Computed values

BiLa2O6Ti [P4/mmm], pressure: 8 GPa by DFT (PBE) → cell length a 4.182 angstrom, lattice constant c 8.166 angstrom, crystallographic density Dx 7.332 g cm⁻³, average nearest-neighbor distance 2.152 angstrom, ⟨dNN⟩ (Bi site, 6-fold coordination) 2.137 angstrom
BiSb7Te12 [R3m], +1% (0001) biaxial strain by PBE+D3(BJ) → cell length a 8.661 angstrom, lattice constant c 29.53 angstrom, crystallographic density Dx 6.733 g cm⁻³, average nearest-neighbor distance 3.040 angstrom, smallest first-neighbour distance of bismuth 3.090 angstrom, longest Bi bond length in the first coordination shell 3.198 angstrom
WS3 [P-421m], at 0.5 GPa by PBE+D3(BJ) → cell length a 11.12 angstrom, lattice constant c 3.711 angstrom, crystallographic density Dx 4.057 g cm⁻³, average nearest-neighbor distance 2.174 angstrom, smallest first-neighbour distance of sulfur 2.130 angstrom, longest S bond length in the first coordination shell 2.306 angstrom
GaTe4V [P2/m] by PBE+D3(BJ) → cell length a 6.341 angstrom, b-axis lattice constant 3.351 angstrom, lattice constant c 7.270 angstrom, crystallographic density Dx 6.826 g cm⁻³, average nearest-neighbor distance 2.716 angstrom, β (conventional cell) 96.41 degrees
ordered WS1.5Se0.5, 2D sheet, in-plane uniaxial ε = -0.5%, ⊥ shortest lattice translation by DFT (PBEsol) → cell length a 3.179 angstrom, b-axis lattice constant 5.469 angstrom, average nearest-neighbor distance 2.415 angstrom, thickness d from the bottommost to the topmost atom 3.295 angstrom, smallest first-neighbour distance of sulfur 2.389 angstrom, longest S bond length in the first coordination shell 2.406 angstrom
Cd2HgS3 [Imm2], -0.75% (001) biaxial strain by DFT (PBEsol) → cell length a 4.104 angstrom, b-axis lattice constant 12.30 angstrom, lattice constant c 5.900 angstrom, crystallographic density Dx 5.818 g cm⁻³, average nearest-neighbor distance 2.522 angstrom, smallest first-neighbour distance of cadmium 2.518 angstrom
ordered In0.125Ga0.875P0.125As0.875 [Cm] by DFT (PBE) → cell length a 27.74 angstrom, b-axis lattice constant 4.070 angstrom, lattice constant c 7.051 angstrom, crystallographic density Dx 4.996 g cm⁻³, average nearest-neighbor distance 2.471 angstrom, β (conventional cell) 104.7 degrees
CrCo3Ge2O8 [Imma] by PBE+U → cell length a 5.896 angstrom, b-axis lattice constant 11.97 angstrom, lattice constant c 8.637 angstrom
Co15Gd2Ni2 [R-3m] by PBE+U → cell length a 8.342 angstrom, lattice constant c 12.07 angstrom
ordered Sn0.5Ge0.5Se0.5Te0.5 [Pmn21] by rev-vdW-DF2 → cell length a 4.202 angstrom, b-axis lattice constant 11.82 angstrom, lattice constant c 4.473 angstrom, crystallographic density Dx 5.947 g cm⁻³, average nearest-neighbor distance 2.764 angstrom, smallest first-neighbour distance of tin 2.760 angstrom
TiTaNb2N4 [P4/mmm] by DFT (PBEsol) → cell length a 3.073 angstrom, lattice constant c 8.650 angstrom, crystallographic density Dx 9.566 g cm⁻³, average nearest-neighbor distance 2.134 angstrom, smallest first-neighbour distance of nitrogen 2.112 angstrom, longest N bond length in the first coordination shell 2.213 angstrom
NbSe4V [Cmmm], +1% (001) biaxial strain by DFT (PBEsol) → cell length a 8.757 angstrom, b-axis lattice constant 8.821 angstrom, lattice constant c 3.331 angstrom, crystallographic density Dx 5.934 g cm⁻³, average nearest-neighbor distance 2.469 angstrom, smallest first-neighbour distance of vanadium 2.422 angstrom